{"compound": "NaFe(AsO4)F", "space_group": "C2/c, No. 15", "method": "r2SCAN+U", "bulk modulus B_0 [GPa]": 84}
{"compound": "CsTl3Po2", "space_group": "Immm, No. 71", "method": "r2SCAN+rVV10", "calculated direct band gap with SOC [eV]": 0.49}